First-principles data

With MS0, we obtain for Sn3ZnO4 (Amm2) (-3% biaxial strain in the (001) plane, other dimensions held) a calculated band gap of 0.5 eV.

Calculations on Li$_{2}$MgHgSb$_{2}$ (P$\bar{4}$m2) with LC-ωPBE yield a calculated min. direct gap of 4.737 eV.

With optB88-vdW, we obtain for AlGa$_{2}$P$_{2}$Sb (Imm2) a calculated band gap of 0.8 eV.

Calculations on Hf$_{4}$AuZnN$_{2}$ (P$\bar{6}$m2) with MS-PBEl yield a cell volume per atom of 16 Å³ per atom.